{"formula": "Y2IrSi2", "sg": "P4/mbm", "xc": "SevenNet-0 (machine-learned potential)", "remark": "doubtful: the cell is unstable against strain in DFT", "Voigt–Reuss–Hill shear modulus [GPa]": 41.94, "isotropic Young's modulus in the Voigt–Reuss–Hill (VRH) scheme [GPa]": 114.3, "elastic tensor component C11 [GPa]": 169.9, "elastic tensor component C12 [GPa]": 137.4, "elastic tensor component C13 [GPa]": 104.8, "elastic tensor component C33 [GPa]": 212.9}
{"formula": "Al5As3Se3", "sg": "Pm", "case": "neutral H interstitial, 33-atom cell, from the pure elements", "xc": "GGA-PBEsol", "E_form [eV]": 0.96}
{"formula": "(0 1 0)-oriented Ca6Pd5Ag surface", "sg": "Cmmm, no. 65", "case": "14.9 Å film", "xc": "HSE", "calculated bandgap energy [eV]": 0.00}
{"formula": "(0 1 0)-oriented Pb5Se3Te2 surface", "sg": "Immm, no. 71", "case": "9.4 Å film", "xc": "r²SCAN", "IP [eV]": 4.60}
{"formula": "(0 0 1)-oriented Nb3WMo2 surface", "sg": "Imma, no. 74", "case": "6.8 Å film", "xc": "HSE", "work function Φ [eV]": 4.74}
{"formula": "Ba2Ru7O18", "sg": "P-1, no. 2", "case": "Sn_Ru (site 4 of 4), 1 in 7", "xc": "r2SCAN+D3(BJ)-ATM", "remark": "doubtful", "DOS near E_F (about ±0.4 eV) [states/eV per atom]": 0.281, "maximum spin magnetic moment on a single atom [μB]": 1.420}
{"formula": "Ta3RuSe8", "sg": "Cm, no. 8", "case": "V_Ta⁰ (site 1 of 2), 24-atom cell, from the pure elements", "xc": "rVV10", "remark": "doubtful: it relaxed to a cell whose proportions differ from the given one's by over 8%", "E_form [eV]": 4.24}
{"formula": "MgI2", "sg": "P3m1, no. 156", "case": "atomically thin sheet, 2 layers", "xc": "r2SCAN+D3(BJ)", "hole conductivity effective mass (directional harmonic mean) [m_0]": 0.721}
{"formula": "L12 PtNi3", "sg": "Pm-3m, no. 221", "case": "Ir_Ni, 1 in 24", "xc": "LDA (VWN)", "DOS near E_F (about ±0.4 eV) [states/eV per atom]": 1.659, "spin polarization around the Fermi energy [%]": -36.51, "net spin magnetization integrated over the cell [μB]": 15.59, "maximum spin magnetic moment on a single atom [μB]": 0.706}
{"formula": "(0 1 0)-oriented Sc2Cr2CSi2 surface", "sg": "C2/m, no. 12", "case": "8.6 Å film", "xc": "HISS", "work function Φ [eV]": 3.94}
{"formula": "TaW2MoP4", "sg": "P3m1, no. 156", "case": "S_P (next to 3 Mo and 3 W), 1 in 16", "xc": "GGA-PBEsol", "DOS near E_F (about ±0.4 eV) [states/eV per atom]": 0.409}
{"formula": "(1 0 0)-oriented TlHfSe2Cl surface", "sg": "P21/m, no. 11", "case": "8.2 Å film", "xc": "r²SCAN", "surface energy per unit area [J m-2]": 0.15}
{"formula": "TiNb3C3", "sg": "R3m, no. 160", "xc": "r²SCAN", "length of lattice vector a [Å]": 3.115, "c-axis length [Å]": 30.68, "ρ_calc [g/cc]": 7.004, "mean NN distance [Å]": 2.175, "shortest nearest-neighbor distance [Å]": 2.090}
{"formula": "chalcopyrite AgInS2", "sg": "I-42d, no. 122", "case": "Y_Ag, 1 in 8", "xc": "GGA-PBEsol", "energy of substitution [eV]": -1.63}
{"formula": "ZrV2Te6", "sg": "C2/m, no. 12", "case": "atomically thin sheet, 2 layers", "xc": "r2SCAN+D3(BJ)", "remark": "doubtful: the cells may differ in a second way, such as a distortion that only some of them made, so their differences needn't come from the stated change", "DOS near E_F (about ±0.2 eV) [states/eV per atom]": 0.500, "spin polarization around the Fermi energy [%]": 59.25, "maximum spin magnetic moment on a single atom [μB]": 1.777}
{"formula": "(1 0 0)-oriented Mg3Y2Co2 surface", "sg": "Cmmm, no. 65", "case": "9.3 Å film", "xc": "GGA-PBEsol", "DOS near E_F (about ±0.2 eV) [states/eV per atom]": 0.888}